Q: What does r2SCAN meta-GGA give for LaMg8Pd4 (I4/mmm)?
A: The ε′(633 nm) is -12 and the imaginary part of the dielectric function at 633 nm is 11.

Q: What does r2SCAN meta-GGA give for Ca2Pd3Al (R-3m)?
A: The ε′(633 nm) is -11 and the imaginary part of the dielectric function at 633 nm is 13.

Task: estimate the r2SCAN meta-GGA result for CaNiCN (#129).
Answer: ε′(633 nm) 4.2 and imaginary part of the dielectric function at 633 nm 5.3

Task: estimate the r2SCAN meta-GGA result for CaZn2AlSi (#119).
Answer: ε′(633 nm) 15 and imaginary part of the dielectric function at 633 nm 23

Task: estimate the r2SCAN meta-GGA result for Rh4IrPt7 (#164).
Answer: ε′(633 nm) -30 and imaginary part of the dielectric function at 633 nm 26

Q: What does r2SCAN meta-GGA give for HfRuSn (#62)?
A: The ε′(633 nm) is 7.7 and the imaginary part of the dielectric function at 633 nm is 22.

Q: What does r2SCAN meta-GGA give for Zr2Ir5Sn (#55)?
A: The ε′(633 nm) is 19 and the imaginary part of the dielectric function at 633 nm is 27.

Q: What does r2SCAN meta-GGA give for Sc2HfNi4Si4 (Immm)?
A: The ε′(633 nm) is 4.7 and the imaginary part of the dielectric function at 633 nm is 19.

Q: What does r2SCAN meta-GGA give for HfTaMo14 (#65)?
A: The ε′(633 nm) is -1.4 and the imaginary part of the dielectric function at 633 nm is 29.

Q: What does r2SCAN meta-GGA give for Rh2PtAl (Cmmm)?
A: The ε′(633 nm) is -12 and the imaginary part of the dielectric function at 633 nm is 20.

Q: What does r2SCAN meta-GGA give for CeCoGe (#129)?
A: The ε′(633 nm) is -2.2 and the imaginary part of the dielectric function at 633 nm is 18.

Q: What does r2SCAN meta-GGA give for TiVCo2 (#123)?
A: The ε′(633 nm) is 14 and the imaginary part of the dielectric function at 633 nm is 22.